{"formula": "Ir4CuAl5", "sg": "P4/mmm", "case": "(110) surface, 8.4 Å film", "xc": "DFT (PBEsol)", "work function Φ [eV]": 5.03}
{"formula": "Pb3SnSSe3", "sg": "Cm", "xc": "HSE06 hybrid DFT", "calculated electronic band gap [eV]": 0.64}